Calculated properties

Calculations on Bi2YNa3 (P-3m1, trigonal) with r²SCAN+rVV10 yield a magnetic moment of 0.0 μ_B/atom.